How well do first-principles methods describe CoSO4·H2O (C2/c)?

### Density
| source | value | notes |
|---|---|---|
| r2SCAN+U | 3.24 g/cm³ | calculated |
| r2SCAN+rVV10 | 3.34 g/cm³ | calculated |
| r²SCAN | 3.26 g/cm³ | calculated |
| r2SCAN+U+rVV10 | 3.31 g/cm³ | calculated |
| GGA-PBE | 3.11 g/cm³ | calculated |
| experiment | 3.075 g/cm³ | 298 K |
| experiment | 3.13 g/cm³ | given as specific gravity |
| experiment | 3.08 g/cm³ | - |